Simulation summary

C18H17NO3S (#2) | r2SCAN+rVV10 | field gradient Vzz (N) -6.92 ×10²¹ V/m² | field gradient's asymmetry (N) 0.58 | quadrupole coupling size (N) 3.42 MHz | highest NQR line (N) 3.06 MHz | field gradient Vzz (S) -23.9 ×10²¹ V/m² | field gradient's asymmetry (S) 0.66
Br5Cs6H (#12) | r2SCAN+rVV10 | field gradient Vzz (H) 0.00 ×10²¹ V/m²
zircon-type CeO4Si | r2SCAN | field gradient Vzz (Ce) -1.36 ×10²¹ V/m² | field gradient's asymmetry (Ce) 0.00 | field gradient Vzz (Si) -1.96 ×10²¹ V/m² | field gradient's asymmetry (Si) 0.00 | field gradient Vzz (O) 4.10 ×10²¹ V/m² | field gradient's asymmetry (O) 0.54
PSe3Ti3 (#214) | r2SCAN | field gradient Vzz (Ti) -1.08 ×10²¹ V/m² | field gradient's asymmetry (Ti) 0.77 | quadrupole coupling size (Ti) 6.47 MHz | highest NQR line (Ti) 1.30 MHz | field gradient Vzz (P) 0.03 ×10²¹ V/m² | field gradient Vzz (Se) 8.61 ×10²¹ V/m²